Q: What does PBE0-D3(BJ)//ωB97X-D3(BJ) give for the gas-phase dissociative ionization e⁻ + InMe(OiPr) → In(OiPr) + CH3⁺ + 2 e⁻ (remark: not checked against measurements)?
A: The thermochemical threshold energy at 0 K is 10.68 eV.

Task: estimate the PBE0-D3(BJ)//ωB97X-D3(BJ) result for the electron-induced heterolytic cleavage NiCl2(AsH3) → NiCl(AsH3)⁺ + Cl⁻ in the gas phase (remark: not checked against measurements).
Answer: thermochemical threshold energy at 0 K 7.66 eV

Task: estimate the B2GP-PLYP-D3(BJ)//ωB97X-D3(BJ) result for the gas-phase dissociative ionization e⁻ + AlH3(NHMe2) → AlH2(NHMe2) + H⁺ + 2 e⁻ (remark: not checked against measurements).
Answer: thermochemical threshold energy at 0 K 17.26 eV

Q: What does PBE0-D3(BJ)//ωB97X-D3(BJ) give for the gas-phase dissociative electron attachment e⁻ + Y(SMe)3 → Y(SMe)2 + SMe⁻ (remark: not checked against measurements)?
A: The thermochemical threshold energy at 0 K is 2.11 eV.

Task: estimate the B2GP-PLYP-D3(BJ)//ωB97X-D3(BJ) result for the gas-phase dissociative ionization e⁻ + CuCl(CNMe) → Cu(CNMe)⁺ + Cl + 2 e⁻ (CNMe: methyl isocyanide) (remark: not checked against measurements).
Answer: thermochemical threshold energy at 0 K 10.72 eV

Task: estimate the ωB97M-V//ωB97X-D3(BJ) result for the H-loss channel forming SeF⁻ in DEA to gaseous SeHF (remark: not checked against measurements).
Answer: thermochemical threshold energy at 0 K 0.82 eV

Task: estimate the ωB97M-V//ωB97X-D3(BJ) result for the gas-phase dissociative electron attachment e⁻ + Ga(hfac) → Ga⁻ + hfac (hfac: hexafluoroacetylacetonato) (remark: not checked against measurements; an atom's spin-orbit lowering may be too small).
Answer: thermochemical threshold energy at 0 K 4.40 eV

Q: What does B2GP-PLYP-D3(BJ)//ωB97X-D3(BJ) give for the gas-phase ion-pair formation e⁻ + CHBrI → CBrI⁺ + H⁻ + e⁻ (remark: not checked against measurements)?
A: The thermochemical threshold energy at 0 K is 11.60 eV.

Q: What does r²SCAN-D4//ωB97X-D3(BJ) give for the gas-phase ion-pair formation e⁻ + TaCl2I → TaCl2⁺ + I⁻ + e⁻ (remark: not checked against measurements; a ground state's spin is unsure)?
A: The thermochemical threshold energy at 0 K is 8.07 eV.

Task: estimate the PBE0-D3(BJ)//ωB97X-D3(BJ) result for the gas-phase dissociative ionization e⁻ + In(OEt) → In + OEt⁺ (rearranged) + 2 e⁻ (remark: not checked against measurements).
Answer: thermochemical threshold energy at 0 K 9.62 eV

Task: estimate the PBE0-D3(BJ)//ωB97X-D3(BJ) result for the gas-phase ion-pair formation e⁻ + ZnCl2(SMe2) → ZnCl(SMe2)⁺ + Cl⁻ + e⁻ (remark: not checked against measurements).
Answer: thermochemical threshold energy at 0 K 6.98 eV

Task: estimate the r²SCAN-D4//ωB97X-D3(BJ) result for the gas-phase dissociative ionization e⁻ + SiHClBr → SiHCl⁺ + Br + 2 e⁻ (remark: not checked against measurements).
Answer: thermochemical threshold energy at 0 K 11.91 eV

Q: What does PBE0-D3(BJ)//ωB97X-D3(BJ) give for the dissociation of gas-phase SnCl4(PH3) on electron capture into neutral Cl and a loose fragment complex of overall formula SnCl3(PH3)⁻ (remark: not checked against measurements)?
A: The thermochemical threshold energy at 0 K is -0.54 eV.

Q: What does CCSD(T)//ωB97X-D3(BJ) give for the gas-phase electron-impact dissociative ionization SiH2Br + e⁻ → H⁺ + SiHBr + 2e⁻ (remark: not checked against measurements)?
A: The thermochemical threshold energy at 0 K is 16.08 eV.

Q: What does CCSD(T)//ωB97X-D3(BJ) give for the gas-phase electron-impact dissociative ionization Ta(SH)3 + e⁻ → Ta(SH)2⁺ (rearranged) + SH + 2e⁻ (remark: not checked against measurements; a ground state's spin is unsure; the neutral has a lower form)?
A: The thermochemical threshold energy at 0 K is 9.95 eV.

Q: What does CCSD(T)//ωB97X-D3(BJ) give for the gas-phase ion-pair formation e⁻ + AlCl(NMe3) → Al(NMe3)⁺ + Cl⁻ + e⁻ (remark: not checked against measurements)?
A: The thermochemical threshold energy at 0 K is 6.27 eV.

Q: What does ωB97M-V//ωB97X-D3(BJ) give for the gas-phase dissociative ionization e⁻ + Si(vinyl)F3 → Si(vinyl)F2⁺ + F + 2 e⁻ (remark: not checked against measurements)?
A: The thermochemical threshold energy at 0 K is 14.36 eV.

Task: estimate the ωB97M-V//ωB97X-D3(BJ) result for the gas-phase dissociative ionization e⁻ + V(O)Me3 → VMe3⁺ (rearranged) + O + 2 e⁻ (remark: not checked against measurements; unsure, as CCSD(T) disagrees).
Answer: thermochemical threshold energy at 0 K 12.77 eV

Task: estimate the r²SCAN-D4//ωB97X-D3(BJ) result for the gas-phase electron-impact dissociative ionization SiCl2BrI + e⁻ → Cl⁺ + SiClBrI + 2e⁻ (remark: not checked against measurements).
Answer: thermochemical threshold energy at 0 K 17.37 eV

Q: What does r²SCAN-D4//ωB97X-D3(BJ) give for the gas-phase dissociative ionization e⁻ + toluene → Ph + CH3⁺ + 2 e⁻?
A: The thermochemical threshold energy at 0 K is 14.17 eV.

Q: What does B2GP-PLYP-D3(BJ)//ωB97X-D3(BJ) give for the gas-phase dissociative electron attachment e⁻ + SiMe3(OPh) → SiMe3 + OPh⁻ (remark: not checked against measurements)?
A: The thermochemical threshold energy at 0 K is 2.11 eV.

Task: estimate the PBE0-D3(BJ)//ωB97X-D3(BJ) result for the gas-phase dissociative electron attachment e⁻ + Mo(iPrCp)H2 → Mo(iPrCp)H + H⁻ (remark: not checked against measurements; a ground state's spin is unsure).
Answer: thermochemical threshold energy at 0 K 2.15 eV

Task: estimate the r²SCAN-D4//ωB97X-D3(BJ) result for the gas-phase dissociative ionization e⁻ + Mo(NtBu)2(OH) → Mo(NtBu)2 + OH⁺ + 2 e⁻ (remark: not checked against measurements; a ground state's spin is unsure).
Answer: thermochemical threshold energy at 0 K 17.77 eV

Task: estimate the B2GP-PLYP-D3(BJ)//ωB97X-D3(BJ) result for the gas-phase ion-pair formation e⁻ + GaCl3(OMe2) → GaCl2(OMe2)⁺ + Cl⁻ + e⁻ (remark: not checked against measurements).
Answer: thermochemical threshold energy at 0 K 7.43 eV

Task: estimate the CCSD(T)//ωB97X-D3(BJ) result for electron-induced dipolar dissociation (DD) of an isolated Nb(NH2) molecule into Nb⁺ and [NH2]⁻ (remark: not checked against measurements; an atom's spin-orbit lowering may be too small).
Answer: thermochemical threshold energy at 0 K 9.95 eV

Q: What does B2GP-PLYP-D3(BJ)//ωB97X-D3(BJ) give for the reaction Ru(OH)3(g) + e⁻ → Ru(OH)2⁻(g) + OH(g) (remark: not checked against measurements)?
A: The thermochemical threshold energy at 0 K is 1.46 eV.

Q: What does B2GP-PLYP-D3(BJ)//ωB97X-D3(BJ) give for the gas-phase dissociative ionization e⁻ + ReOF → ReF + O⁺ + 2 e⁻ (remark: not checked against measurements; a ground state's spin is unsure)?
A: The thermochemical threshold energy at 0 K is 20.47 eV.

Q: What does B2GP-PLYP-D3(BJ)//ωB97X-D3(BJ) give for electron attachment to an isolated B(OH)3 molecule with dissociation into neutral B(OH)2 and the OH⁻ anion (remark: not checked against measurements)?
A: The thermochemical threshold energy at 0 K is 4.49 eV.

Q: What does CCSD(T)//ωB97X-D3(BJ) give for the gas-phase electron-impact dissociative ionization TiH2Cl2 + e⁻ → Cl⁺ + TiH2Cl + 2e⁻ (remark: not checked against measurements; some of this molecule's thresholds have a large triples correction)?
A: The thermochemical threshold energy at 0 K is 17.38 eV.

Task: estimate the PBE0-D3(BJ)//ωB97X-D3(BJ) result for the gas-phase dissociative electron attachment e⁻ + ZnEt2(py) → ZnEt(py) + C2H5⁻ (py: pyridine) (remark: not checked against measurements).
Answer: thermochemical threshold energy at 0 K 2.92 eV

Q: What does ωB97M-V//ωB97X-D3(BJ) give for the gas-phase dissociative ionization e⁻ + AlMeCl2 → AlMeCl + Cl⁺ + 2 e⁻ (remark: not checked against measurements)?
A: The thermochemical threshold energy at 0 K is 18.16 eV.

Q: What does ωB97M-V//ωB97X-D3(BJ) give for the gas-phase ion-pair formation e⁻ + SiCl4(NHMe2) → SiCl4⁻ + HNMe2⁺ + e⁻ (remark: not checked against measurements)?
A: The thermochemical threshold energy at 0 K is 7.71 eV.